Q: What does harmonic transition-state theory on RPBE//rev-vdW-DF2 give for the elementary step CH$_{3}$NCCH$_{2}$* → CH$_{2}$CNCH$_{2}$* + H* on the Al/Cu-terminated η2-CuAl(001) surface, with cell axes ordered b < c < a (remark: the barrier may be too low, as DFT didn't follow the whole path)?
A: The log10 of the rate constant of the forward reaction in s⁻¹ at 200 °C is -3.2, the log10 of the rate constant of the forward reaction in s⁻¹ at 300 °C is -0.4, the log10 of the rate constant of the forward reaction in s⁻¹ at 400 °C is 1.6, the log10 of the reverse rate coefficient in s⁻¹ per surface site at 300 °C, for unit coverages of the reacting species is 5.2 and the log10 of the probability of reaction per surface impingement from the gas at 300 °C is -4.2.

Q: What does DFT (r2SCAN) give for an O atom (bonded to 3 Ga and 1 Zn; 3.63 Å from the defect) at an O vacancy (charge 0; the missing O was bonded to 3 Ga; nearest metals Ga at 1.5 Å, Ga at 1.6 Å, Ga at 2.2 Å, Ga at 3.1 Å and Zn at 3.5 Å) in amorphous Ga-Zn oxide (Ga:Zn = 5:1) (remark: not checked against measurements; a learned potential made the glass; with the core hole its sign may differ)?
A: The initial-state O 1s core-level shift (CLS) from the mean O binding energy in the defect-free film is 0.49 eV and the initial-state O 1s core-level shift (CLS) from the same atom's binding energy in the pristine structure is 0.06 eV.

Task: estimate the RPBE on rescaled r²SCAN geometries result for (10$\bar{1}$0) cleavage with Pt replacing Ta atoms at the fracture plane in TaN [P$\bar{6}$m2] (WC-type structure, 2.95 Pt per nm² or 1 per 4 primitive cells of the plane, neutral cell, cut between atomic planes 1.70 Å apart, with N outermost on one side and Ta on the other) (remark: not checked against measurements; may be of another magnetic state).
Answer: W$_{sep}$(with Pt) − W$_{sep}$(pure) per Pt atom for rigid cleavage -4.27 eV, maximum traction under rigid separation (estimated at the r2SCAN peak-traction opening) 36.1 GPa and relative change in peak traction compared with the pure crystal, estimated at the r2SCAN peak opening -34.8 %

Task: estimate the PBEsol on HSE06 geometries result for the Ge$_\text{Zr}$-Sc$_\text{Zr}$ associate in baddeleyite (ZrO$_{2}$) (charge 0, spin 1/2, about C1 symmetry, nucleus: Ge with 6 O at 1.86 to 2.02 Å, part of the defect, 1.86 Å from the atom with the most spin) (remark: a lower, rearranged state exists).
Answer: ⁷³Ge quadrupolar coupling constant 7.33 MHz and spin density integrated over the atom's Voronoi cell -0.004 electrons

Task: estimate the optB88-vdW on rev-vdW-DF2 geometries result for an ordered monolayer of the sulfonic acid C8H18O3S (R-SO3H → RSO3* + H*, R = octyl, H* on a surface anion) on clean GaN(10$\bar{1}$0) (3.04 molecules per nm², 1 per cell) (remark: not checked against measurements).
Answer: energy of reaction per attached molecule starting from the unfunctionalised substrate and the gas (negative if downhill) -4.79 eV

Q: What does LC-ωPBE-D3(BJ)/SMD//B3LYP-D4 give for aqueous-phase Al–N bond scission by HF + H3O⁺ in the AlN model cluster AlCl2(H2O)-NHAl(OH)2(H2O) (microsolvated by 3 additional H2O, c(preassociated etchant) = 1 mol/L, entering ligand first adds to the metal center) (remark: this method missed its lab check; the change with temperature is unreliable; the metal has fewer neighbors than in many solids, so may react far more easily than its film; the metal may hold too few waters; ωB97M-V's barriers on metals are below measured ones; forms with a further bridge, which can be much lower, were left out)?
A: The log₁₀(k$_{TST}$/s⁻¹) per bond (80 °C, [preassociated etchant] = 1 M) is 3.8.

Task: estimate the PBEsol on HSE06 geometries result for interstitial Rh in β-Si3N4 [P63/m] (charge 0, spin 1/2, about C1 symmetry, nucleus: N with 3 Si at 1.75 Å and 1 Rh at 2.38 Å, 2.38 Å from the atom with the most spin).
Answer: ¹⁴N isotropic hyperfine coupling constant 5.14 MHz, axial part b of the ¹⁴N hyperfine interaction (A∥ = a$_{iso}$ + 2b) 1.75 MHz, ¹⁴N quadrupole coupling constant e²qQ/h -1.18 MHz and spin density integrated over the atom's Voronoi cell 0.028 electrons

Q: What does r²SCAN-D4//ωB97X-D3(BJ) give for the gas-phase oxidative addition Ir(CH2CHCH2)(CO)2 + CH3OH → IrH(CH2CHCH2)(CH3O)(CO)2 (remark: the same calculation in ωB97M-V missed its lab check on transition metals' reaction enthalpies)?
A: The Δ$_{r}$H(298 K) is 5.5 kJ/mol.

Task: estimate the ωB97X-D3(BJ) result for the reactant complex of the gas-phase protolysis ZrCl4 + CH3CH2OH → Zr(CH3CH2O)Cl3 + HCl (singlet).
Answer: entropy relative to the separated reactants at 298 K and 1 bar -144.6 J/(mol K) and net charge of the first reactant fragment from Hirshfeld population analysis -0.24 e

Q: What does LAK on r²SCAN geometries give for an In atom (with a share of the trapped electrons; neighbours O at 2.12, 2.15, 2.21 and 2.23 Å; nearest metal In at 2.74 Å; 3.24 Å from the defect) at interstitial H (charge -1; as a hydroxyl; nearest metals Ga at 2.3 Å, Zn at 2.5 Å, Zn at 3.0 Å, In at 3.2 Å and Zn at 3.4 Å) in amorphous 1:3:2 indium-gallium-zinc oxide (remark: such values missed their lab check, which had only other elements; a learned potential made the glass; metals trap two of the electrons, and in HSE06 such forms are almost never as stable as charge +1; the sign means little, as η is near 1)?
A: The ¹¹⁵In NQCC (C_Q) is -127 MHz and the quadrupole asymmetry parameter η is 0.80.

Q: What does DFT (PBEsol) give for diffusion of the interstitial C along the Σ5 (310)[001] symmetric tilt grain boundary in fluorite CoSi2 (remark: not checked against measurements; the defect's lowest form includes an antisite, and might come apart; some host atoms leave their sites in the lowest form)?
A: The lowest-direction migration energy relative to bulk is 0.06 eV and the migration barrier in the easiest direction minus the bulk's, plus the segregation energy is -1.01 eV.

Task: estimate the r²SCAN+rVV10 on rev-vdW-DF2 geometries result for an ordered monolayer of the thiol C18H38S (R-SH → RS* + H*, R = octadecyl, H* on a surface anion) on clean rutile GeO$_{2}$(110) (3.74 molecules per nm², 2 per cell) (remark: not checked against measurements; sensitive to the slab's thickness).
Answer: energy of reaction per attached molecule starting from the unfunctionalised substrate and the gas (negative if downhill) -2.92 eV

Task: estimate the RPBE on rescaled r²SCAN geometries result for a free-standing 0.45 nm diameter [0001] nanowire of Al3Ir [P63/mmc] (8 atoms per repeat, as Al6Ir2, 300 K, current along the wire) (remark: not checked against measurements; partly reconstructed from the ideal cut; run without spin, though it may be magnetic).
Answer: ballistic Landauer conductance at μ − E$_{F}$ = -0.2 eV 1.95 G₀, ballistic Landauer conductance at μ − E$_{F}$ = -0.1 eV 2.01 G₀, ballistic Landauer conductance at μ − E$_{F}$ = +0.1 eV 1.30 G₀ and ballistic Landauer conductance at μ − E$_{F}$ = +0.2 eV 2.40 G₀

Q: What does LAK + defect scattering theory give for an added Ru atom in Ru2Si [Pnma] (having taken the site of one Si, which it pushed off) (remark: not checked against measurements; less reliable, as a host atom has left its site; may depend on the cell's size)?
A: The orientationally averaged specific residual resistivity (dilute limit) is 117 μΩ cm per at.%.

Task: estimate the hybrid DFT (HSE06) result for the C$_\text{O}$-Ti$_\text{Hf}$ associate in polar orthorhombic HfO$_{2}$ [Pca2$_{1}$] (charge +1, spin 1/2, on the O site with 3 Hf at a mean 2.10 Å, about C1 symmetry, nucleus: O with 3 Hf at 2.04 to 2.12 Å, 2.64 Å from the atom with the most spin) (remark: this charge is never the stable one; the electron may be partly the host's own).
Answer: ¹⁷O A-tensor eigenvalue of smallest magnitude -7.52 MHz, intermediate-magnitude principal value of the ¹⁷O hyperfine tensor -7.71 MHz, ¹⁷O HFC principal value A$_{ii}$ (greatest in magnitude) -19.5 MHz and core-polarisation term of the isotropic ¹⁷O HFCC 3.02 MHz

Q: What does B2GP-PLYP-D3(BJ)//ωB97X-D3(BJ) give for the gas-phase dissociative electron attachment e⁻ + VHEt3 → VHEt2 + C2H5⁻ (remark: not checked against measurements)?
A: The thermodynamic threshold (T = 0 K) is 2.29 eV.